DFT results

crystal	system	theory	substitution energy [eV]
A15 V3Co	cobalt-site manganese, 1 in 8	DFT-PBE	0.10